compound; symmetry; case; functional; result
TaW2(001) surface; Fmmm; 6.8 Å thick layer; optB86b-vdW; workfunction 5.1 eV
Sn6SiGe3; Pm; -; PET-OMat-S (machine-learned potential); "polycrystalline P-wave velocity 3.864 km s⁻¹; transverse acoustic velocity vT in polycrystalline form 2.256 km s⁻¹; θD^el 237.4 K"
CO2 (carbon dioxide); P6222; -; HSE03; calculated VBM–CBM gap 8.0 eV
IrSi (iridium monosilicide); P213; (001) surface, 7.1 Å thick layer; PBEsol; γ_surf 1.6 J/m²